Within rev-vdW-DF2, CH₃NC(CH₂)NCH₃* on Ru(101̄1) is found to have a net Bader charge of the adsorbate of -0.81 e, a ΔΦ_ads at an area of 0.93 nm² per adsorbate of -1.11 eV and a harmonic ν_max of the adsorbate of 3089 cm-1.